RhPtPd₆ [P4/mmm], V_Pd⁰ defect (next to 8 Pd and 4 Pt), supercell of 32 atoms by AM05 → N(E) within ~0.4 eV of E_F 1.709 states/eV per atom
BeHg₂Te₃ [P3m1], V_Te⁰ defect (site 6 of 6), 36 atoms per supercell, pure elements as reference by DFT-PBEsol → ΔE_f 1.0 eV